1. HfSSe (No. 10), two-dimensional (2D) nanosheet, N = 2 layers: r2SCAN+D3(BJ) IP 6.11 eV
2. rocksalt hafnium nitride (No. 225), (001) surface plane, t_film = 9.0 Å: PBEsol E_vac − EF 2.23 eV [expt.: HfN (Fm-3m): work function = 3.7 eV]
3. Si3GeSn2 (I-4m2): PW91 average electron effective mass 0.06 m₀
4. Sn2PbO3 (No. 11), (010) surface plane, t_film = 7.9 Å: PBEsol γ_surf 0.46 J/m2
5. ordered In0.5Ga0.5As0.75P0.25 (No. 42), Ga_In^× center, biaxially strained by -1% in the (010) plane (tetragonal {100}), cell of 32 atoms, relative to the elemental phases: PBE+D3(BJ) energy of formation -0.40 eV
6. NaGdSSe (R3m), (11-20) surface, 6.1 Å film: PBEsol maximum spin magnetic moment on a single atom 6.769 Bohr magnetons
7. MoGeSi (No. 62), (100) surface plane, t_film = 9.3 Å: MACE-MPA-0 (machine-learned potential) γ_surf 1.77 J/m2
8. ordered Sc0.8In0.2N (No. 12): PET-MAD-S 1.6 (machine-learned potential) average volume per atom 11.6 Å^3/atom
9. potassium (K) (No. 229), (111) surface plane, t_film = 21.2 Å: PBE E_vac − EF 2.20 eV [expt.: K (Im-3m): work function = 2.3 eV (approximate)]
10. Co2PdSi6 (No. 164), (10-11) surface plane, t_film = 9.3 Å: PBE (remark: doubtful: it includes the strain energy of another functional's geometry) γ_surf 1.12 J/m2
11. Zr3NbC4 (R-3m), neutral Nb-on-Zr antisite (site 2 of 2), 32-atom cell: r2SCAN+rVV10 density of states within about 0.4 eV of the Fermi energy 0.238 states/eV per atom
12. AlIn2P2Sb (No. 156), Te_P center (next to 1 Al and 3 In), 1/8 substitution: MACE-MPA-0 (machine-learned potential) substitution energy 0.35 eV
13. ScBAs2 (No. 8), Cd_Sc center (12-fold site), 1/9 substitution: PBE substitution energy 2.79 eV
14. ScSbSe2Te (No. 160), two-dimensional (2D) nanosheet, N = 2 layers: LDA (remark: doubtful) IP 6.24 eV
15. Hg3Cd2MgS6 (No. 8), Va_Hg^× center (site 1 of 2), simulation box of 36 atoms: AM05 (remark: doubtful) total spin magnetic moment of the cell 0.002 Bohr magnetons
16. ordered Mg0.25Zn0.75F2 (No. 71): PBEsol (remark: doubtful) orientationally averaged effective hole mass (harmonic average) 1.958 m₀
17. WTaSe4 (P-6m2), neutral Se vacancy (next to 3 W), 24-atom cell, from the pure elements: PET-OMat-S (machine-learned potential) (remark: doubtful: it includes the strain energy of another functional's geometry) energy of formation 3.34 eV
18. AlInO3 (No. 160), Al_In^× center, simulation box of 35 atoms: PBE0+D3(BJ) calculated maximum bandgap in the neighbourhood of the Fermi energy 4.335 eV, calculated highest occupied to lowest unoccupied eigenvalue gap 4.335 eV
19. Al4Sr (No. 139): PBEsol average volume per atom 21.9 Å^3/atom
20. 2H-silver, B_Ag center, 1/36 substitution: PET-OMAD-S (machine-learned potential) substitution energy 3.01 eV
21. WRuO4 (Cmmm), (100) surface, 13.5 Å film: PBE E_vac − EF 5.47 eV
22. Pd (Fm-3m), (111) surface, 13.4 Å film: WC density of states within about 0.2 eV of the Fermi energy 2.215 states/eV per atom
23. LaH2F (No. 191): PBE average volume per atom 17.7 Å^3/atom
24. ordered In0.2Ga0.8Sb (No. 160), (11-20) surface plane, t_film = 8.8 Å: PBEsol calculated energy band gap 0.53 eV
25. inverse Heusler NiFe2Si, (110) surface plane, t_film = 5.9 Å: PBEsol density of states within about 0.2 eV of the Fermi energy 0.827 states/eV per atom, degree of spin polarisation around EF -28.06 %, maximum spin magnetic moment on a single atom 2.807 Bohr magnetons
26. CoAg (P-6m2), (11-20) surface, 9.3 Å film: PBE E_vac − EF 3.96 eV
27. NaLi3Cr2O8 (C2/m): PBEsol (remark: doubtful) average electron effective mass 4.41 m₀
28. ZrSeTe (No. 156), two-dimensional (2D) nanosheet, layer count 1: PBE+D3(BJ) mean NN distance 2.755 Å, vertical height h between the lowest and highest atoms 3.406 Å, unit-cell parameter a 3.830 Å
29. Ag2Sc, (100) thin film, approximately 7 Å thick, with Hg on the outermost Ag sites: HSE06 (remark: doubtful: this k-mesh is coarse for a metal) E_vac − EF 3.92 eV
30. ordered Mg0.25Cd0.5Zn0.25S (No. 156): mBJ calculated maximum bandgap in the neighbourhood of the Fermi energy 3.198 eV, calculated highest occupied to lowest unoccupied eigenvalue gap 3.198 eV
31. AlGa4InN6 (No. 156), Va_Ga^× center (site 1 of 4), simulation box of 36 atoms: LDA calculated maximum bandgap in the neighbourhood of the Fermi energy 0.459 eV, calculated highest occupied to lowest unoccupied eigenvalue gap 0.000 eV
32. NbVSe4 (No. 187), Va_Nb^× center, simulation box of 24 atoms: PBE density of states within about 0.4 eV of the Fermi energy 0.506 states/eV per atom, degree of spin polarisation around EF -13.83 %, total spin magnetic moment of the cell 3.221 Bohr magnetons, maximum spin magnetic moment on a single atom 1.072 Bohr magnetons